DFT results

Cs2KLa3Te5Se (P1) | DFT-r2SCAN | εs 12.2